We ran learned potential, on a structure that it relaxed and DFT didn't on the (114) surface of TaNi3Pt4 [I4/mmm] (slab: large) and found that its adsorption energy of H by a learned potential, on a structure that it relaxed and DFT didn't is -0.54 eV, its adsorption energy of S by a learned potential, on a structure that it relaxed and DFT didn't is -2.16 eV and its adsorption energy of H less that of S by a learned potential, on a structure that it relaxed and DFT didn't is 1.62 eV. When the (010) surface of ZrCoZn [Imma] (slab: large) is calculated with learned potential, on a structure that it relaxed and DFT didn't, the adsorption energy of H by a learned potential, on a structure that it relaxed and DFT didn't is -0.95 eV. When the Ta6CN2(0001) surface [P-31m, No. 162] is calculated with learned potential, on a structure that it relaxed and DFT didn't, the adsorption energy of H by a learned potential, on a structure that it relaxed and DFT didn't is -1.22 eV. When the Zr3Fe4Si4(121) surface [Immm, No. 71] (slab: large) is calculated with learned potential, on a structure that it relaxed and DFT didn't, the adsorption energy of H by a learned potential, on a structure that it relaxed and DFT didn't is -1.054 eV. We ran learned potential, on a structure that it relaxed and DFT didn't on the (021) surface of MnTi2O4 [Pnnm] (slab: large) and found that its adsorption energy of H by a learned potential, on a structure that it relaxed and DFT didn't is -0.60 eV, its adsorption energy of O by a learned potential, on a structure that it relaxed and DFT didn't is 0.97 eV and its adsorption energy of H less that of O by a learned potential, on a structure that it relaxed and DFT didn't is -1.57 eV. When the AgSbTe(100) surface [C2/m, No. 12] is calculated with learned potential, on a structure that it relaxed and DFT didn't, the adsorption energy of H by a learned potential, on a structure that it relaxed and DFT didn't is 1.29 eV. When the NiAuIn4(101) surface [P4/mmm, No. 123] (slab: large) is calculated with learned potential, on a structure that it relaxed and DFT didn't, the adsorption energy of H by a learned potential, on a structure that it relaxed and DFT didn't is -0.088 eV, the adsorption energy of CO by a learned potential, on a structure that it relaxed and DFT didn't is -0.96 eV and the adsorption energy of H less that of CO by a learned potential, on a structure that it relaxed and DFT didn't is 0.87 eV. We ran learned potential, on a structure that it relaxed and DFT didn't on the Chevrel-phase NaMo6Se8(10-11) surface and found that its adsorption energy of H by a learned potential, on a structure that it relaxed and DFT didn't is 0.11 eV, its adsorption energy of OH by a learned potential, on a structure that it relaxed and DFT didn't is -0.017 eV and its adsorption energy of H less that of OH by a learned potential, on a structure that it relaxed and DFT didn't is 0.13 eV. When the (10-10) surface of ZnRu2O6 [P321] (slab: large) is calculated with learned potential, on a structure that it relaxed and DFT didn't, the adsorption energy of H by a learned potential, on a structure that it relaxed and DFT didn't is -1.53 eV, the adsorption energy of S by a learned potential, on a structure that it relaxed and DFT didn't is -1.34 eV and the adsorption energy of H less that of S by a learned potential, on a structure that it relaxed and DFT didn't is -0.18 eV. When the Ca2Rh3Si5(001) surface [C2/c, No. 15] is calculated with learned potential, on a structure that it relaxed and DFT didn't, the adsorption energy of H by a learned potential, on a structure that it relaxed and DFT didn't is -0.29 eV, the adsorption energy of CO by a learned potential, on a structure that it relaxed and DFT didn't is -1.34 eV and the adsorption energy of H less that of CO by a learned potential, on a structure that it relaxed and DFT didn't is 1.05 eV. When the Pd4Zn(0001) surface [R-3m, No. 166] is calculated with learned potential, on a structure that it relaxed and DFT didn't, the adsorption energy of H by a learned potential, on a structure that it relaxed and DFT didn't is -0.62 eV. We ran learned potential, on a structure that it relaxed and DFT didn't on the In3TeS3(100) surface [I-43m, No. 217] and found that its adsorption energy of H by a learned potential, on a structure that it relaxed and DFT didn't is 1.18 eV, its adsorption energy of OH by a learned potential, on a structure that it relaxed and DFT didn't is 1.17 eV and its adsorption energy of H less that of OH by a learned potential, on a structure that it relaxed and DFT didn't is 0.01 eV. We ran learned potential, on a structure that it relaxed and DFT didn't on the HgSnAs2(001) surface [P-4m2, No. 115] and found that its adsorption energy of H by a learned potential, on a structure that it relaxed and DFT didn't is 1.06 eV, its adsorption energy of CO by a learned potential, on a structure that it relaxed and DFT didn't is -0.13 eV and its adsorption energy of H less that of CO by a learned potential, on a structure that it relaxed and DFT didn't is 1.19 eV.